Computed values

According to PBEsol on HSE06 geometries, the complex formed by a Hf atom occupying a La lattice site and an Y atom occupying a La lattice site in hexagonal La2O3 (charge 0, spin 1/2, about C1 symmetry, nucleus: La with 7 O at 2.34 to 2.75 Å, 3.85 Å from the atom with the most spin) (remark: the isotropic part lacks core polarization) has an isotropic HFCC for lanthanum-139 of 21.0 MHz and an axial component T of the ¹³⁹La A-tensor (A∥ = a_iso + 2T) of -0.37 MHz.